Crystal, System, Theory, Remark, IP [eV]
WMoS4, "sheet, +1.6% uniaxial strain along a shortest lattice vector", HSE06@PBE, -, 6.02
GeSb2Se4, ultrathin sheet, SCAN, doubtful, 4.95
GeCrTe3, "ultrathin sheet, ε_biax = +3.6% in plane", TPSS, -, 5.37
Sb2SeTe2, "sheet, +0.8% biaxial strain in its plane", WC, doubtful, 5.02
MoO3, "ultrathin sheet, ε_biax = -1% in plane", WC, -, 8.12
Sb2SSeI2, "sheet, -3% biaxial strain in its plane", PBE+D3(BJ), -, 6.00
NbOBrI, "ultrathin sheet, ε_biax = +0.75% in plane", LAK, -, 5.82
AgBiCl4, ultrathin sheet, HSE06, -, 7.24
PbBi2Te4, ultrathin sheet, PBEsol, -, 5.40
PbBi2Se4, ultrathin sheet, PBE+SOC, -, 5.84
ordered Sn0.5Ge0.5Sb2Te4, "ultrathin sheet, -1% uniaxial strain along the shortest lattice vector", rev-vdW-DF2, -, 4.74
ordered SnS0.5Te0.5, "ultrathin sheet, ε_biax = +1% in plane", HSE06@PBE, -, 4.24
Sb6STe8, "ultrathin sheet, ε_biax = +0.8% in plane", AM05, -, 5.00
ordered MoSe0.5Te1.5, ultrathin sheet, PBEsol, doubtful, 4.88
GeBi2Se2Te2, ultrathin sheet, PBE, doubtful, 5.18
CaH4ZnO4, "ultrathin sheet, ε_biax = -0.5% in plane", rev-vdW-DF2, -, 4.38
MoTe2, ultrathin sheet, HSE06, -, 5.19
MoCl3, "ultrathin sheet, ε_biax = +3.6% in plane", HSE06@PBE, doubtful, 5.48
Pb3Ge5S3Se5, "ultrathin sheet, keeping the Sn3Ge5S3Se5 lattice", PBE, doubtful, 4.90
BiSbBr6, ultrathin sheet, PBEsol, -, 6.73
WS2, "ultrathin sheet, ε_biax = +1.5% in plane", SCAN, -, 5.85
InSe, "ultrathin sheet, ε_biax = -0.75% in plane", LDA, -, 6.10
PbO, ultrathin sheet, PBE, -, 4.50
Hf2ZrSe6, ultrathin sheet, r²SCAN, -, 5.79